First-principles data

Within MACE-MPA-0 (machine-learned potential), Mg3MnSn2Br18 [P-1] is found to have a shear sound speed (polycrystalline) of 1.652 km/s and a θ_D^el of 176.2 K.
tetragonal ordered CsCaAs0.25P0.25Sb0.5 [No. 107] was studied in PET-OMat-S (machine-learned potential), where its shear sound speed (polycrystalline) equals 1.647 km/s and its θ_D^el equals 158.7 K.
Within r2SCAN meta-GGA, orthorhombic ordered CdSe0.25Te0.25S0.5 [No. 38] is found to have a shear sound speed (polycrystalline) of 1.722 km/s and a θ_D^el of 188.9 K.
Within DFT (PBEsol), orthorhombic Au2Pt2La [No. 71] is found to have a shear sound speed (polycrystalline) of 1.138 km/s and a θ_D^el of 142.3 K.
Within vdW-DF2, orthorhombic Ra4TeSH4 [No. 65] is found to have a shear sound speed (polycrystalline) of 1.388 km/s and a θ_D^el of 149.8 K.
orthorhombic NiNa2Se2 [No. 36] was studied in DFT (PBEsol), where its shear sound speed (polycrystalline) equals 1.904 km/s and its θ_D^el equals 230.4 K.
Within DFT (PBEsol), Cs2CuAgO2 [Fmmm] is found to have a shear sound speed (polycrystalline) of 1.319 km/s and a θ_D^el of 150.9 K.
HfTiIr4Ga2 [Cmmm] was studied in r2SCAN meta-GGA, where its shear sound speed (polycrystalline) equals 2.626 km/s and its θ_D^el equals 354.8 K.
Within SevenNet-l3i5 (machine-learned potential), orthorhombic Cu12AgNiGe2 [No. 44] is found to have a shear sound speed (polycrystalline) of 2.002 km/s and a θ_D^el of 289.7 K.
Within PET-OMat-S (machine-learned potential), HfSc5Ru8In2 [P2/m] is found to have a shear sound speed (polycrystalline) of 2.630 km/s and a θ_D^el of 343.2 K.
Within SevenNet-l3i5 (machine-learned potential), monoclinic RhIrP4 [No. 7] is found to have a shear sound speed (polycrystalline) of 2.471 km/s and a θ_D^el of 333.6 K.
Within PET-OMat-S (machine-learned potential), orthorhombic ordered In0.25Al0.75As0.25P0.75 [No. 25] is found to have a shear sound speed (polycrystalline) of 3.492 km/s and a θ_D^el of 407.9 K.
Within PET-OMat-S (machine-learned potential), rhombohedral MoCr3Nb2 [No. 166] is found to have a shear sound speed (polycrystalline) of 2.523 km/s and a θ_D^el of 345.3 K.
Within PET-OMat-S (machine-learned potential), Co4Ni2Al9 [R3] is found to have a shear sound speed (polycrystalline) of 3.979 km/s and a θ_D^el of 550.2 K.
orthorhombic Rh2PbSnBa2Ge4 [No. 38] was studied in PET-OMat-S (machine-learned potential), where its shear sound speed (polycrystalline) equals 1.966 km/s and its θ_D^el equals 226.7 K.
Within PET-OMat-S (machine-learned potential), tetragonal Sn8GaTlZn6Ba4 [No. 121] is found to have a shear sound speed (polycrystalline) of 1.612 km/s and a θ_D^el of 177.7 K.